DFT results

When monolayer ZrSe2 on TiSe2 is calculated with r2SCAN+rVV10, the Wad (unrelaxed) is 0.253 J m-2, the interfacial spacing is 3.366 Å, the work function Φ of the contact is 5.506 eV and the vacuum level change (sheet-covered minus bare surface) is -0.013 eV. We ran HSE06+SOC on the In0.875Al0.125As0.1875P0.8125/In0.125Al0.125Ga0.75As heterojunction, pseudomorphic on InP(001) and found that its conduction band discontinuity ΔEc (positive if higher in In0.125Al0.125Ga0.75As) is -0.149 eV, its valence band discontinuity ΔEv (positive if higher in In0.875Al0.125As0.1875P0.8125) is -0.455 eV, its calculated band gap of In0.875Al0.125As0.1875P0.8125 is 1.407 eV and its calculated band gap of In0.125Al0.125Ga0.75As is 0.803 eV. When HfNi2Ga on CdS(000-1) is calculated with r2SCAN with HSE06 band edges (remark: this method failed its lab check), the Schottky barrier Φn is 0.41 eV and the Schottky barrier Φp is 1.76 eV. When Fd-3m LuIr2(100) on Pm-3n W(100) is calculated with r2SCAN+rVV10, the interfacial work of separation is 6.03 J m-2, the smallest cross-interface atomic separation is 2.55 Å and the work function of LuIr2 minus that of W is 0.55 eV. When the MgSSe (87.5% Se)/InP heterojunction, pseudomorphic on Ge0.875Sn0.125(110) is calculated with HSE06+SOC, the valence band discontinuity ΔEv (positive if higher in MgS0.125Se0.875) is -1.513 eV, the calculated band gap of MgS0.125Se0.875 is 3.571 eV and the calculated band gap of InP is 1.430 eV. We ran r2SCAN+rVV10 on the Pt (001)–VC (110) interface and found that its interfacial separation is 1.62 Å. When a Sn (100) contact to 1L WSi2N4 is calculated with r2SCAN+rVV10 with HSE06 band edges (remark: this method failed a lab check: a barrier's change between two contacts, against spectra), the Schottky barrier Φn is 1.107 eV and the Schottky barrier Φp is 1.587 eV. When a film of rhombohedral AgScO2 (01-12) on cubic ZnTe (110) is calculated with r2SCAN+rVV10, the interfacial work of separation is 0.46 J m-2, the smallest cross-interface atomic separation is 2.02 Å and the interface dipole Δ is -0.75 eV. We ran r2SCAN+rVV10 with HSE06 band edges on orthorhombic Pd7Se4 (010) on top of orthorhombic PtF4 (110) (remark: this method failed a lab check: a barrier's change between two metals on one substrate) and found that its Schottky barrier Φn is 0.85 eV and its Schottky barrier Φp is 2.45 eV. When O interstitial at the CoSi2(001)/Si(001) interface with half an atomic plane of Co (1.69×10¹⁴ per cm²) is calculated with r2SCAN (remark: an idealized interface; this method failed its lab check), the electron SBH is 0.59 eV and the ΦBp is 0.19 eV. We ran r2SCAN+rVV10 on Pnma CaMnO3(100) on Fm-3m HfO2(110) and found that its interfacial work of separation is 1.79 J m-2, its smallest cross-interface atomic separation is 2.10 Å and its interface dipole Δ is 0.66 eV. We ran r2SCAN+rVV10 on a film of tetragonal ZrO2 (001) on tetragonal CaWO4 (001) and found that its interfacial work of separation is 2.11 J m-2, its smallest cross-interface atomic separation is 2.27 Å and its interface dipole Δ is 0.05 eV. We ran r2SCAN on crystalline Nb3V in contact with a-ZrO2, interfacial oxygen 7 nm⁻² (remark: a learned potential made the glass) and found that its work function of the separated electrode is 4.866 eV and its W_sep (unrelaxed) is 2.910 J m-2. We ran r2SCAN+rVV10 with HSE06 band edges on InSe on CdI2 and found that its conduction band discontinuity ΔEc (positive if higher in InSe) is -0.517 eV. We ran r2SCAN+rVV10 with HSE06 band edges on orthorhombic CaNb2O4 (010)/orthorhombic LaBO3 (011) and found that its valence band discontinuity ΔEv (positive if higher in CaNb2O4) is 4.21 eV and its conduction band discontinuity ΔEc (positive if higher in CaNb2O4) is -0.43 eV. When the Ba (110)–SrO (001) interface is calculated with r2SCAN+rVV10 with HSE06 band edges, the Schottky barrier Φn is 0.75 eV. We ran r2SCAN+rVV10 with HSE06 band edges on rhombohedral PtCoO2 (01-12) on top of tetragonal BaHfN2 (001) (remark: this method failed a lab check: a barrier's change between two metals on one substrate) and found that its Schottky barrier Φn is 1.79 eV and its Schottky barrier Φp is 0.35 eV. We ran r2SCAN on crystalline Ta3Lu in contact with a-HfO2 (remark: a learned potential made the glass) and found that its work function of the separated electrode is 3.880 eV and its W_sep (unrelaxed) is 3.757 J m-2. We ran r2SCAN+rVV10 with HSE06 band edges on the 2D heterostructure SnSe2/HfSe3 (remark: this method failed a lab check: barrier for holes) and found that its valence band discontinuity ΔEv (positive if higher in HfSe3) is 0.760 eV. We ran r2SCAN on the Ni2Si/SiGe (001) interface and found that its energy per unit interface area is 1.24 J m-2. We ran r2SCAN with hybrid band edges on a-Ga0.7La0.3O1.5/GaN (remark: a learned potential made the glass) and found that its hole barrier height is 0.934 eV. When monoclinic AlNbO4 (20-1)/trigonal Si3N4 (10-10) is calculated with r2SCAN+rVV10 with HSE06 band edges, the valence band discontinuity ΔEv (positive if higher in AlNbO4) is -1.31 eV and the conduction band discontinuity ΔEc (positive if higher in AlNbO4) is -2.34 eV. When cubic Pt (111) on top of monoclinic ZnWO4 (010) is calculated with r2SCAN+rVV10 with HSE06 band edges (remark: this method failed a lab check: a barrier's change between two metals on one substrate), the Schottky barrier Φn is 1.19 eV and the Schottky barrier Φp is 3.16 eV. We ran r2SCAN with HSE06 band edges on the GdSi2/InGaP2 (001) interface (remark: this method failed its lab check; 4f levels left out) and found that its Schottky barrier Φn is 0.69 eV and its Schottky barrier Φp is 1.04 eV. We ran r2SCAN on the Re/BP (001) interface and found that its energy per unit interface area is 1.72 J m-2. We ran r2SCAN+rVV10 on a film of rhombohedral InF3 (0001) on trigonal La2O3 (0001) and found that its interfacial work of separation is 1.35 J m-2, its smallest cross-interface atomic separation is 2.03 Å and its interface dipole Δ is 0.60 eV. When the 2D heterostructure ZrSe2/Mo0.5W0.5Te2 is calculated with r2SCAN+rVV10 with HSE06 band edges (remark: unreliable, as it has next to no gap; this method failed a lab check: barrier for holes), the valence band discontinuity ΔEv (positive if higher in Mo0.5W0.5Te2) is 0.924 eV. We ran r2SCAN+rVV10 on a film of rhombohedral Zn2SiO4 (11-20) on rhombohedral MgTiO3 (10-14) and found that its interfacial work of separation is 1.67 J m-2, its smallest cross-interface atomic separation is 1.91 Å and its interface dipole Δ is 0.95 eV. When Fm-3m Cu(110) on P-3m1 SrZn2P2(0001) is calculated with r2SCAN+rVV10 (remark: this method failed a lab check: work of separation), the interfacial work of separation is 2.25 J m-2. When orthorhombic Pb3O4 (100)/trigonal Ge3N4 (10-10) is calculated with r2SCAN+rVV10 with HSE06 band edges, the valence band discontinuity ΔEv (positive if higher in Pb3O4) is -0.42 eV and the conduction band discontinuity ΔEc (positive if higher in Pb3O4) is -2.51 eV. We ran r2SCAN+rVV10 with HSE06 band edges on I4/m Ga2Te5(101) on R-3m CaCN2(11-20) and found that its valence band discontinuity ΔEv (positive if higher in Ga2Te5) is 1.01 eV and its conduction band discontinuity ΔEc (positive if higher in Ga2Te5) is -2.35 eV. We ran a dielectric-dependent hybrid+SOC on the BaZr0.5Sn0.5O3/BaZr0.5Ge0.5O3 heterojunction, pseudomorphic on BaZr0.5Ge0.5O3(001) and found that its valence band discontinuity ΔEv (positive if higher in BaZr0.5Sn0.5O3) is -0.326 eV, its calculated band gap of BaZr0.5Sn0.5O3 is 6.825 eV and its calculated band gap of BaZr0.5Ge0.5O3 is 5.997 eV.